Compound; Symmetry; Case; Functional; Remark; Result
Be3Se2Te3Zn2; R3m, No. 160; -; PET-OMat-S (machine-learned potential); -; lowest q = 0 optical phonon frequency ν_opt (minus sign if imaginary) 37.62 cm-1
strontium indium aluminum germanide (SrInAlGe2); P3m1, No. 156; -; MACE-MPA-0 (machine-learned potential); -; lowest q = 0 optical phonon frequency ν_opt (minus sign if imaginary) 56.75 cm-1
CrFeCoSn; F-43m; -; r2SCAN meta-GGA; doubtful: the cells may be in different spin or electronic states, so their differences needn't come from the stated change; lowest q = 0 optical phonon frequency ν_opt (minus sign if imaginary) 153.3 cm-1
tungsten sulfide (WS); I41md, No. 109; -; HSE06 hybrid DFT; -; lowest q = 0 optical phonon frequency ν_opt (minus sign if imaginary) 34.65 cm-1
intermetallic Nb2Zn; I4/mmm, No. 139; -; DFT (PBEsol); -; "lowest q = 0 optical phonon frequency ν_opt (minus sign if imaginary) 166.3 cm-1; 300 K lattice-scattering resistivity in the basal plane 56.08 micro-ohm cm; 300 K lattice-scattering resistivity along c 28.27 micro-ohm cm; λ_e-ph 0.567; mean free path of electrons at 300 K 3.165 nm"
BiFTe; P63mc, No. 186; -2% (0001) biaxial strain; r2SCAN meta-GGA; -; "lowest q = 0 optical phonon frequency ν_opt (minus sign if imaginary) 10.57 cm-1; mean electronic dielectric constant ε_∞ 8.001; static refractive index n(0) averaged over directions 2.829"
corundum-type V2O3; R-3c; -2.4% biaxial strain in the (10-10) plane; PET-OMat-S (machine-learned potential); -; lowest q = 0 optical phonon frequency ν_opt (minus sign if imaginary) 214.4 cm-1
gold gallium sulfide (AuGaS2); I-42d, No. 122; lattice parameters set to AgGaS2 values; r2SCAN meta-GGA; -; lowest q = 0 optical phonon frequency ν_opt (minus sign if imaginary) -52.63 cm-1